1. Hf3ScCo2 (Fmm2): optB88-vdW (remark: doubtful: it includes the strain energy of another functional's geometry) energy of mixing from Sc2Co and Hf2Co in the I4/mcm structure 14.29 meV/atom